| Crystal | System | Method | Remark | Result |
|---|---|---|---|---|
| a free-standing (-111) film of 5 cation layers cut from monoclinic (P21/c) Hf0.5Zr0.5O2 | Hf and Zr in alternate planes, with 5 H2O taken up on each face per 44 Å² cell | PBEsol on r2SCAN+rVV10 geometries | not checked against measurements; some molecules are loosely bound and turn easily; sensitive to the arrangement of H | magnitude of the difference between its faces' vacuum levels 0.10 eV |
| a free-standing (001) film of 6 cation layers cut from tetragonal (P42/nmc) HfO2 | indexed on a 3.6 × 3.6 × 5.2 Å cell, with 4 H2O taken up on each face per 25 Å² cell | PBEsol on r2SCAN+rVV10 geometries | not checked against measurements; the film left that phase as it relaxed, and what it became depends on the search; some molecules are loosely bound and turn easily; sensitive to the arrangement of H | magnitude of the difference between its faces' vacuum levels 1.27 eV |
| unsupported 6-cation-layer (010) slab cleaved from ferroelectric o-ZrO2 (Pca21) | polar axis c, with 2 H2O taken up on each face per 27 Å² cell | r2SCAN+rVV10 | not checked against measurements; sensitive to the arrangement of H | magnitude of the difference between its faces' vacuum levels 0.00 eV; change in ionisation energy from the bare film (from the bulk band edge, mean of both faces) -0.45 eV |